We ran HSE06 on N on As's site next to interstitial H in zinc-blende GaAs in F-43m (net spin 1 μB at charge 0 and 0 μB at charge -1, in a metastable form at charge -1) and found that its (0/1−) thermodynamic transition level above the valence band edge is 1.35 eV and its (0/1−) thermodynamic transition level below the conduction band edge is 0.01 eV. When the B–Ti complex (BSi–TiSi) in beta-trisilicon tetranitride (charge 0, spin 1/2, about Cs symmetry, nucleus: N with 3 Si at 1.74 to 1.75 Å, 2.82 Å from the atom with the most spin, mean of 2 alike) is calculated with r²SCAN on HSE06 geometries (remark: in a test radical the isotropic part was over 25% off the all-electron value), the ¹⁴N Fermi contact hyperfine constant is 7.40 MHz and the axial part b of the ¹⁴N hyperfine interaction (A∥ = a_iso + 2b) is 5.02 MHz. When an O atom (bonded to 1 Ga and 2 Zn; 3.61 Å from the defect) at interstitial H (charge +1; as a hydroxyl; nearest metals Zn at 2.4 Å, In at 2.5 Å, Zn at 2.5 Å, In at 2.6 Å and Zn at 2.7 Å) in In-Ga-Zn oxide (amorphous, 1:1:4 metal atomic ratio) is calculated with r²SCAN (remark: not checked against measurements; a learned potential made the glass; includes a lasting rearrangement of the glass; without the cell's charged background, about 0.2 eV higher per unit of positive charge; with the core hole its sign may differ), the ΔEB(O 1s, initial state) with respect to the pristine-film O average is -0.60 eV and the initial-state O 1s core-level binding energy shift relative to the same atom in the defect-free structure is 0.07 eV. We ran RPBE//rev-vdW-DF2 on the reaction C2H4* → 2 CH2* on Si-terminated NiSi2(111) precovered with 15.6 Si per nm² (1.15 nm² cell) (remark: the surface itself rearranges; an adsorbed state may be short-lived; the products may have a lower form, or attract) and found that its Ea of the reverse step, with the products adsorbed apart as the reference is 1.46 eV. When a single In atom adsorbed at a close-packed step of Cu(100) is calculated with transition-state theory on r²SCAN+rVV10 (remark: this method missed its lab check on barriers; the prefactor is assumed, and may be tenfold off), the per-path rate constant for interlayer exchange down the step at 25 °C is 870 s⁻¹, the per-path rate constant for interlayer exchange down the step at 100 °C is 66000 s⁻¹, the per-path rate constant for interlayer exchange down the step at 250 °C is 9.4e+06 s⁻¹ and the per-path rate constant for interlayer exchange down the step at 400 °C is 1.5e+08 s⁻¹. When the F–vacancy complex (FO–VAl) in rhombohedral lanthanum aluminum oxide in R-3c, No. 167 (charge -2, atom: Al with 5 O at 1.83 to 1.90 Å and 1 F at 1.87 Å, 1.9 Å from the defect) is calculated with r²SCAN, the net Bader charge on Al in the ground state is 2.51 e and the defect-induced change in the Bader charge on aluminum is -0.01 e. We ran harmonic transition-state theory on RPBE//rev-vdW-DF2 on the reaction Si2Cl6* → SiCl2SiCl3* + Cl* on Co/Si-terminated CoSi(100) precovered with 2.6 CH2CHCH2 per nm² (1.17 nm² cell) (remark: it may split as it lands; may be too fast, as any rise to the separated fragments isn't counted; the reactant is unbound in this method, so this means little) and found that its log₁₀ of the forward rate constant kf (s⁻¹) at 200 °C is 11.3, its log₁₀ of the forward rate constant kf (s⁻¹) at 300 °C is 11.5 and its log₁₀ of the forward rate constant kf (s⁻¹) at 400 °C is 11.7. When CH2CCHC(CH2)O* dissociating to CH2CCHCCH2* + O* on Al/Cu-terminated η2-CuAl(001) (b < c < a) is calculated with harmonic transition-state theory on RPBE//rev-vdW-DF2 (remark: a much lower path may exist), the log₁₀ of the forward rate constant kf (s⁻¹) at 200 °C is -4.0, the log₁₀ of the forward rate constant kf (s⁻¹) at 300 °C is -1.0, the log₁₀ of the forward rate constant kf (s⁻¹) at 400 °C is 1.1 and the common logarithm of the rate constant of the back reaction in s⁻¹ per site, at 300 °C and unit coverages is -4.5. We ran HSE06-D3(BJ) on r²SCAN+rVV10 geometries on a bilayer of GaSe-type Ga2SeTe (Se-Ga-Ga-Te from the bottom) on ZrSe2 in AbC CaaC stacking (anion positions in capital letters, lowest plane first, strained to remove the lattice mismatch) (remark: not checked against measurements; sensitive to the layer spacing, which this method didn't relax) and found that its energy relative to AbC AbbA stacking is 133.48 meV per unit cell. We ran HSE06 ΔSCF on r²SCAN geometries on the Ga–Li complex (Ga(Si)–Li(i)) in alpha-quartz silicon(IV) oxide in P3_221, No. 154 (charge 0, atom: Ga with 4 O at 1.78 to 1.86 Å, part of the defect) (remark: such values missed their lab check, which had only other elements) and found that its ΔEB(Ga 2p) relative to Ga_Si (q = -1) is 1.38 eV. We ran rev-vdW-DF2 on r²SCAN+rVV10 geometries on one NO molecule in amorphous As2Se3 (at one cell's lowest site, centred 2.9 Å from the nearest atom of the undisturbed glass, closest contact N to Se 2.86 Å) (remark: not checked against measurements; a learned potential made the glass; the search can miss sites where the gas takes an electron or reacts) and found that its solution energy (relative to the free gas, negative if bound) is -0.35 eV. When Va(Au)-mediated Ta(Au) diffusion in fcc gold (path: the lowest for long-range travel) is calculated with PBEsol (remark: this method missed its lab check), the lowest principal component of the activation elastic dipole tensor, transition state minus the orientation average of the ground state (positive if the crystal expands) is -0.5 eV, the intermediate principal component of the activation elastic dipole, saddle point minus orientation-averaged ground state (positive if it expands the crystal) is 2.1 eV and the maximum eigenvalue of the elastic dipole difference P_saddle − ⟨Pgs⟩, with ⟨ ⟩ the average over orientations (positive = expansive) is 8.5 eV. We ran HSE06 on the Al–Li complex (AlGa–LiGa) in beta-gallia (charge 0, spin 1, on the Ga site with 4 O at a mean 1.84 Å and the Ga site with 6 O at a mean 2.00 Å, about C1 symmetry, nucleus: Al with 6 O at 1.88 to 1.99 Å, part of the defect, 3.65 Å from the atom with the most spin) (remark: the isotropic part lacks core polarization) and found that its smallest-magnitude principal component of A(²⁷Al) is -8.64 MHz, its aluminum-27 A-tensor principal value ranked second by magnitude is -10.1 MHz and its principal ²⁷Al hyperfine coupling of largest magnitude is -10.5 MHz. We ran HSE06 on an O vacancy in amorphous Al-Sn-Zn oxide (Al:Sn:Zn = 1:2:4) (mean over sites) (remark: a learned potential made the glass; not checked against measurements) and found that its lowest single-hop migration barrier of the vacancy in charge state +2 is 0.65 eV. We ran PBEsol on HSE06 geometries on the Al–F complex (AlSi–FO) in zircon (ZrSiO4) (charge -1, spin 1/2, about Cs symmetry, nucleus: Al with 3 O at 1.70 to 1.71 Å and 1 F at 1.74 Å, part of the defect, 3.86 Å from the atom with the most spin) (remark: the isotropic part lacks core polarization) and found that its isotropic component of the aluminum-27 hyperfine interaction is -0.01 MHz and its ²⁷Al anisotropic hyperfine constant b (A∥ = a + 2b) is 0.16 MHz. When the reaction CH3OH* → CH3* + OH* on Mo(110) precovered with 2.3 acac per nm² (1.75 nm² cell, acac: acetylacetonate) is calculated with rev-vdW-DF2 (remark: this method missed its lab check on clean surfaces' barriers; the layer rearranges into a lower form than its reference; the layer has a lower arrangement that the search missed; the barrier may be too low, as DFT didn't follow the whole path), the Ea of the reverse step, with the products adsorbed apart as the reference is 2.89 eV. When an O atom (bonded to 2 In, 1 Ga and 1 Zn; 3.57 Å from the defect) at an O vacancy holding one H (charge +1; as H on metal; the missing O was bonded to 1 In, 2 Ga and 1 Zn; nearest metals Ga at 1.9 Å, In at 2.4 Å, Zn at 2.5 Å, Ga at 2.6 Å and Ga at 3.5 Å) in amorphous In-Ga-Zn oxide (In:Ga:Zn = 3:2:1) is calculated with LAK on r²SCAN geometries (remark: such values missed their lab check; a learned potential made the glass; the sign means little, as η is near 1), the ¹⁷O C_Q is -2.21 MHz. When a hydroxyl's H at interstitial H (charge +1) in In-Ga-Zn oxide (amorphous, 1:2:1 metal atomic ratio) is calculated with r²SCAN (remark: such values missed their lab check, which had only other elements; a learned potential made the glass; some sites include a lasting rearrangement of the glass), the mean abs(C_Q) for ²H over the 3 sites whose O is coordinated to 2 In + 1 Zn is 0.265 MHz, the mean abs(C_Q) for ²H over the 5 sites whose O is coordinated to 1 In + 1 Ga is 0.203 MHz and the size of the quadrupole coupling C_Q of ²H (mean over the 3 sites where its O is bonded to 1 In, 1 Ga and 1 Zn) is 0.217 MHz. We ran r²SCAN with half a core hole on an O atom (neighbours Zn at 1.84 Å (which has 4 O), Zn at 1.98 Å (4 O), Zn at 2.05 Å (5 O), In at 2.16 Å (6 O)) in amorphous InZnO_x (In/Zn = 1/5) (pristine, quenched model 3, 1 eV broadening, energies calibrated against the measured ZnO peak) (remark: not checked against measurements; a learned potential made the glass) and found that its peak absorption cross section at the oxygen K edge (1st peak out of 3) is 0.81 Mb, its O K-edge XAS intensity at the top of peak 2 of 3 (as a cross section) is 0.91 Mb and its σ_abs at the 3rd of 3 O K-edge peaks is 1.07 Mb. When a C atom (in C6H5S; bonded to H and 2 C, and to Co of the surface; C-C 1.43 to 1.44 Å, C-surface Co 2.04 Å; one of 2 alike) of reacted PhSH (split into C6H5S (on Co) and H (on Co)) on clean Co(0001) (adsorbed at an areal density of 1.19/nm²) is calculated with PBEsol ΔSCF on r²SCAN+rVV10 geometries (remark: not checked against measurements; other products may be lower), the core-level C 1s binding-energy shift (relative to C bonded to H and 2 C in gaseous PhSH, C-C 1.39 Å, the higher in binding energy of 2 such, after adding the adsorbate-free surface's work function) is -0.95 eV. When Ni impurity at the bcc W Σ9 (114)[1-10] symmetric tilt GB (dopant on W site, 4.69 dopant atoms/nm²) is calculated with r²SCAN, the smallest distance between an nickel atom and any tungsten atom is 2.42 angstrom, the Bader charge on the nickel solute is -0.68 e and the Δδn (normal expansion, relative to clean GB) is -0.38 angstrom. We ran HSE06 on an O vacancy near the interface of HfO2/SiO2 on Si(001) (model 2) (2.4 Å into the amorphous SiO2 from interface 3, the second interface of SiO2 with HfO2, at a site bonded to 2 Si) (remark: one site in one model) and found that its total spin magnetisation in charge state 0 is 0.00 μB and its closest Si–Si distance across the vacancy at charge 0 is 2.51 angstrom. We ran HSE06 on the Pt–Na complex (Pt(Si)–Na(i)) in diamond cubic elemental silicon (charge 0, spin 1/2, about C1 symmetry, nucleus: Si with 4 Si at 2.35 to 2.36 Å, 5.93 Å from the atom with the most spin) (remark: the ground state is unsure; the isotropic part lacks core polarization) and found that its isotropic ²⁹Si hyperfine parameter A_iso is -21.6 MHz and its ²⁹Si anisotropic HFCC A_aniso (A∥ = A_iso + 2A_aniso) is -3.76 MHz. When Cl adatom on Si-terminated PtSi(011) (b < a < c setting) with 4.4 PF3 nm⁻² preadsorbed (cell cross-section 1.58 nm^2) is calculated with optB88-vdW//rev-vdW-DF2 (remark: the same calculation in rev-vdW-DF2 missed its lab check on clean surfaces; the layer has a lower arrangement that the search missed; the search may have missed a lower arrangement of the layer), the binding energy to the surface (negative if bound) is -3.80 eV. When the Li–vacancy complex (LiBe–VO) in wurtzite beryllium monoxide (q = +1) is calculated with r²SCAN, the 2-atom average of the Be net atomic charge (Bader) at 3.4 Å from the defect center is 1.72 e, the 2-atom average of the O net atomic charge (Bader) at 3.4 Å from the defect center is -1.73 e and the O Bader charge (one atom, 4.6 Å from the defect center) is -1.73 e. When the reaction Si-O + HCl → Si-Cl + H-O of one molecule with one Si-O bond in borosilicate glass with an atomic ratio B:Si = 4:15 (modeled as Si30B8O72) (for cleavage of one 1.62 Å bond selected for a low transition-state energy, where the attacked Si has 4 O neighbors and the departing O has 2 Si neighbors, with an Si–O–Si angle of 127°) is calculated with r²SCAN+rVV10 (remark: barely checked against measurements; the glass is a bond-switching model; probably about 0.2 eV too low, to judge by coupled cluster on molecules), the E(TS) − E(free molecule) − E(empty glass) is 0.82 eV and the energy barrier relative to the most stable pre-reaction complex at the bond is 1.26 eV. When P on Zn's site in MgZn3Se4 in P-43m (an ordered alloy, with the pure elements as reservoirs) is calculated with r²SCAN with HSE06 band edges (remark: not checked against measurements), the formation energy (EF = Eg/2) is 3.56 eV and the lowest-formation-energy charge state at midgap is 1 e. When an O atom (bonded to 2 In and 1 Ga at 1.91 to 2.28 Å) in In-Ga-Zn oxide (amorphous, 3:1:1 metal atomic ratio) (non-defective cell, melt-quench realization 7) is calculated with HSE06 on r²SCAN geometries (remark: such values missed their lab check; a learned potential made the glass), the ¹⁷O C_Q is 5.23 MHz. When Ga on the Mg site (GaMg) in rock-salt magnesium monoxide (charge 0, spin 1/2, about Oh symmetry, nucleus: O with 6 Mg at 2.10 to 2.11 Å, 3.64 Å from the atom with the most spin, mean of 8 alike) is calculated with HSE06 (remark: this charge is never the stable one), the ¹⁷O A_iso is -4.86 MHz, the anisotropic ¹⁷O hyperfine coupling constant b (A∥ = a + 2b) is -0.22 MHz, the electric quadrupole interaction constant eQV_zz/h of O-17 is 0.01 MHz, the Voronoi spin population of the atom is 0.001 electrons and the atomic s spin population ρs (PAW sphere) is 0.001 electrons. When a Zn atom (bonded to 4 O; 2.90 Å from the defect) at interstitial H (charge +1; as a hydroxyl; nearest metals Zn at 2.3 Å, Zn at 2.5 Å, Ga at 2.6 Å, Zn at 2.8 Å and Zn at 2.9 Å) in amorphous GaZnO_x (Ga/Zn = 1/2) is calculated with LAK on r²SCAN geometries (remark: such values missed their lab check; a learned potential made the glass), the C_Q(⁶⁷Zn) is 25.1 MHz. We ran PBEsol ΔSCF on r²SCAN+rVV10 geometries on a surface Ti atom (bonded to 5 O, and to N of the adsorbate; 1.5 Å below the adsorbate-free surface's top heavy atom) beside intact adsorbed SiMe2(NMe2)2 on anatase TiO2(001) hydroxylated to 4.7 terminal OH groups/nm² (adsorbed at an areal density of 0.78/nm²) (remark: its lab check passed, but had no case like this; the real surface's full reconstruction is left out; at best metastable, as a reacted form is lower; less sure, as electrons probably drifted into a level that the hole pulls down; less sure for a transition metal in a compound) and found that its Ti 2p3/2 core-level shift with respect to the substrate line is -0.14 eV. We ran PW6B95-D3(BJ)//ωB97X-D3(BJ) on the gas-phase reaction Si(CH3)3(OCH3) + SiCl(OSiH3)3 → SiCl(CH3)3 + Si(OCH3)(OSiH3)3 (second reactant: a molecular model of a chloride; surface modeled: silica) (remark: not checked against measurements; part of the path wasn't followed, so the barrier may be higher; a lower saddle may exist) and found that its enthalpy of activation at 298 K (singlet pathway, from separated reactants) is 93.1 kJ mol⁻¹.